Computed values

Crystal; System; Functional; Remark; Induced OOP polarization at 1 MV/cm (dielectrically softer sense) [μC/cm2]; Energy-storage density W at 1 MV/cm normal to the film in the softer sense [J/cm³]
TiO2:Al (rutile, 2 Al_Ti + 1 V_O in 16 f.u.); lowest arrangement found, (100) film at -1% biaxial strain, space group Cm, the ideal rutile cell's axes, single domain at 0 K and fixed strain; r2SCAN+rVV10 with PBEsol's Born charges and ε∞; "this method missed its lab check; the rutile cell can't hold a distortion that may lower it; r2SCAN+rVV10 missed a lab check of how strain shifts anatase's soft mode; undoped rutile TiO2 comes out much too soft"; 7.31; 3.55